The Mn-Ga pair (Mn_i–Ga_Si) in silicon-I (charge 0, spin 2, about Cs symmetry, nucleus: Si with 4 Si at 2.36 to 2.42 Å and 1 Mn at 2.74 Å, 2.74 Å from the atom with the most spin) was studied in r2SCAN on HSE06 geometries (remark: the isotropic part lacks core polarization), where its isotropic hyperfine constant a(²⁹Si) equals -3.99 MHz and its ²⁹Si anisotropic hyperfine parameter b (with A∥ = a + 2b) equals -1.73 MHz. Within r2SCAN on r2SCAN+rVV10 geometries, the reaction Ge-Ge + H2O → Ge-OH + H-Ge of one molecule with one Ge-Ge bond in glassy GeSe (at one representative 2.5 Å bond, attacked Ge coordinated to 2 Se and 2 Ge, leaving Ge coordinated to 2 Se and 2 Ge at 92°, 99° and 144° to that bond) (remark: barely checked against measurements; a learned potential made the glass; probably about 0.2 eV too low, to judge by coupled cluster on molecules) is found to have an energy of the transition state with respect to the separated reactants (free molecule and glass) of 1.78 eV and a barrier to reaction from the molecule's energetically most favourable state beside the bond of 2.11 eV. Within r2SCAN + one-dimensional multiphonon theory with HSE06 coupling, a substitutional Cl impurity at the O site (Cl_O) in m-zirconium oxide (O site, CN = 3 (Zr), d_avg = 2.09 Å, M = 0 μB (q = +3), 1 μB (q = +2), metastable at q = +2) (remark: it has rearranged away from the named sites; the same atoms are lower as another defect; one charge is never the lowest (negative U); one vibration describes it poorly; one charge would lose its carrier to a band; from an extrapolated curve; near or past the s-wave limit, so it only shows fast capture; such values missed their lab check badly, and real capture can be far faster) is found to have an electron capture cross-section σn at 300 K via direct multiphonon emission, defect charge q = +3 before capture of 3.1e-14 cm². Within HSE, a zinc–oxygen divacancy (v_Zn–v_O) in wurtzite zinc(II) oxide (N↑ − N↓ equivalent to 1 μB at q = +1 and 0 μB at q = 0) (remark: such values missed their lab check) is found to have a luminescence band width at 0 K for capture of an electron by the defect with charge +1 of 0.44 eV. Zr substitution for Al at the (112)[1-10] symmetric tilt GB in CuAl2 (θ phase) (0.83 nm² per solute atom) was studied in RPBE (remark: not checked against measurements; the fracture surfaces are metastable), where its change in Griffith work of interfacial separation per solute atom (Rice-Wang, negative if embrittling), solute kept at the site where cleavage finds it equals 1.62 eV. An Al atom (in AlCl2; bonded to 2 Cl, and to 3 O of the surface) of the adsorbed product of the step O-H* + AlCl3 → O-AlCl2* + HCl on surface-hydroxylated m-HfO2(001) (7.6 OH_br/nm²) (adsorbate coverage of 0.95 per nm²) was studied in PBEsol ΔSCF on r2SCAN+rVV10 geometries (remark: its lab check passed, but had no case like this; its calibration, in a metal, may not carry over; the product may have lower forms), where its Al 2p3/2 binding energy (referenced to the vacuum level of the adsorbate-free surface, calibrated to one measured line) equals 79.07 eV. Mg-substituted rutile TiO2 (8-f.u. supercell, 1 Mg_Ti, 1 oxygen vacancy) (lowest-energy arrangement considered, (101) film with in-plane lattice parameters fixed to those of RuO2, SG P1, axes as in ideal rutile) was studied in DFT-LDA (remark: not checked against measurements; for one orientation of the dopants; the film keeps a shear from its dopants' order), where its lattice constant a equals 4.581 Å, its cell parameter along the b axis equals 4.431 Å and its c-axis length equals 2.967 Å. The vacancy-Te pair (v_In–Te_As) in CuAu-type In0.5Ga0.5As (ordered alloy, lowest-energy configuration for each charge state) was studied in HSE (remark: not checked against measurements), where its (1−/2−) level relative to the valence band maximum equals 0.45 eV, its pressure coefficient of the (-1/-2) charge transition level with respect to the valence band edge equals 4 meV/GPa and its ∂(E_CBM − ε(-1/-2))/∂P equals 100 meV/GPa. Within r2SCAN+rVV10, the reaction HCl(g) → HCl(surface, split or whole) on Ge(110), with one H on each top Ge atom, after adsorbing 4.4 HCl per nm² (1.36 nm² cell) (remark: this method missed its lab check on metals; a rebuilt layer, which a real surface needn't reach) is found to have an average reaction energy from zero to this coverage of -0.29 eV and a coverage-averaged reaction energy, 2.9 nm⁻² → this coverage of -0.27 eV. The reaction Sc* + BCl3(g) → [1 B in Sc's place]* + ScCl3(g) at a top Sc atom (originally bonded to 5 O) on bare bixbyite Sc2O3(111) (1.67 nm² cell) was studied in rev-vdW-DF2//r2SCAN+rVV10 (remark: not checked against measurements), where its energy change of the conversion reaction equals 1.31 eV. An O atom (bonded to 1 In, 1 Ga and 1 Zn; 2.84 Å from the defect) at an O vacancy holding two H (charge +2; as one H on metal and a hydroxyl; the missing O was bonded to 4 In; nearest metals In at 2.1 Å, In at 2.3 Å, In at 2.3 Å, In at 2.6 Å and Ga at 3.5 Å) in amorphous mixed oxide of indium, gallium and zinc in the atomic proportions 3:1:2 was studied in r²SCAN (remark: not checked against measurements; a learned potential made the glass; without the cell's charged background, about 0.2 eV higher per unit of positive charge; with the core hole its sign may differ), where its O 1s binding energy shift without final-state effects, relative to the O average in the defect-free film equals 0.07 eV and its O 1s binding energy shift in the initial-state approximation, relative to the same atom without the defect equals 0.36 eV. AlN(10-10):F,H (one F per top Al, one H per top N) with 4.3 N nm⁻² each swapped for 3 F (simulation cell with a 0.93 nm² cross-section parallel to the surface) was studied in RPBE//r2SCAN+rVV10 (remark: a rebuilt layer, which a real surface needn't reach), where its ΔE_vac vs. the unmodified surface (referenced to the potential deep in the slab) equals 0.26 eV.